DFT results

We ran r²SCAN+rVV10 on the band of the O-H stretch of hydrogen-bonded OH bonded to two Hf (one mode per cell) at the reacting site after the step O-H* + O-MoO2Cl* → (O)2MoO2* + HCl (earlier: MoO2Cl2 binds at O-H and loses Cl as HCl) on hydroxylated monoclinic HfO2(001), with 7.6 bridging OH per nm² (1.1 nm² cell) (remark: not checked against measurements; the product may have lower forms) and found that its absolute IR intensity A per cell (E-field perpendicular to the surface) is 4.5 km/mol.